DFT results

Within PET-MAD-S 1.6 (machine-learned potential), Ag5SbTe4 (C2/m, No. 12) is found to have a shear modulus (Hill average) of 12.69 GPa, a Young's modulus (Hill average) of 34.56 GPa, a Poisson's ratio (Hill average) of 0.361, a longitudinal speed of sound in a polycrystal of 2.807 km/s, a transverse speed of sound in a polycrystal of 1.308 km/s and an elastic Debye temperature of 147.6 K.